{"formula": "αII-vanadium oxyphosphate", "xc": "GW (G₀W₀@r2SCAN)", "calculated minimum direct band gap [eV]": 3.80, "Z factor at the valence band edge": 0.73, "Z factor at the conduction band edge": 0.71}
{"formula": "Mg3CoO4", "sg": "Cmmm, No. 65", "xc": "r2SCAN+U", "c-axis electron effective mass [m₀]": 6.8, "electron effective mass along a [m₀]": 47}
{"formula": "Y4C2O", "sg": "Imma, No. 74", "xc": "DFT (r2SCAN)", "absorptive part ε_2 of the interband dielectric function averaged from 800 to 2500 nm": 9.7}
{"formula": "D019 MgCd3", "sg": "P63/mmc, No. 194", "xc": "DFT (r2SCAN)", "remark": "metallic, and in good metals electrons carry most of the heat", "B/G ratio": 3.35, "longitudinal speed of sound [km s⁻¹]": 3.25, "transverse speed of sound [km s⁻¹]": 1.50, "Debye velocity [km s⁻¹]": 1.69, "T_Debye [K]": 183, "κ_ph,min [W/(m·K)]": 0.46}
{"formula": "Ba3PN", "sg": "Pmc21", "xc": "r2SCAN+rVV10", "hull distance [meV/atom]": 40, "cohesive energy per atom [eV/atom]": 3.96, "density [g/cm³]": 4.92}
{"formula": "YAgSnS3", "sg": "C2/m, No. 12", "xc": "r2SCAN shifted to the HSE06 gap", "calculated optical absorption onset relative to E_g [eV]": 0.45, "threshold energy for direct absorption of 10 per micrometer [eV]": 2.71, "direct absorption coefficient at 589 nm [per μm]": 2.5, "ideal solar cell efficiency η (thickness L = 0.5 μm, direct absorption) [%]": 16.9}
{"formula": "V5Ru6Pt", "sg": "Immm, No. 71", "xc": "DFT (r2SCAN)", "product of resistivity and electron mean free path along the least favourable axis [×10⁻¹⁶ Ω m²]": 26.6}
{"formula": "CaSn2", "sg": "Cmmm, No. 65", "xc": "DFT (r2SCAN)", "ε″ (interband, 3 eV)": 9.0, "ε″ (interband, 5 eV)": 4.4}